Simulation summary

[ωB97M-V/SMD//B3LYP-D4] the aqueous cleavage of the Si-Si bond of SiH3-SiH3 (a cluster model of silicon) by OH⁻ with N(CH3)4⁺, 3 further explicit waters, etchant at 1 mol/L, its parts already together, associative path (remark: this method missed its lab check): Gibbs energy of the reactant complex relative to the separated reactants (25 °C) = 22.0 kJ/mol, Gibbs energy of the first transition state relative to the separated reactants (Si-O forms, 25 °C) = 41.6 kJ/mol, Gibbs energy of the first intermediate relative to the separated reactants (adduct, 25 °C) = 29.8 kJ/mol, Gibbs energy of the second transition state relative to the separated reactants (Si-Si breaks, 25 °C) = 30.9 kJ/mol, Gibbs energy of the second intermediate relative to the separated reactants (with the bond broken and a new group on the center, 25 °C) = 16.5 kJ/mol, Gibbs energy of the third transition state relative to the separated reactants (H transfer, 25 °C) = 17.9 kJ/mol